DFT results

r2SCAN predicts that YCr<sub>6</sub>Ge<sub>6</sub>(1 0 0) surface in Amm2, no. 38 (top layer half a plane of YGe<sub>2</sub>, then 3 Cr) has a displacement of surface yttrium atoms away from the middle of the slab of -0.05 Å and a displacement of surface germanium atoms away from the middle of the slab of -0.07 Å.

r²SCAN with HSE06 band edges predicts that F vacancy in SrMgF4 in Cmc21 (site 4a at 0 0.47 0.39, in the growth that favours it most) has a defect formation energy of the +1 charge state for E<sub>F</sub> at the valence band edge of -6.37 eV, a defect formation energy of the 0 charge state for E<sub>F</sub> at the valence band edge of 1.30 eV and a defect formation energy of the -1 charge state for E<sub>F</sub> at the valence band edge of 9.24 eV.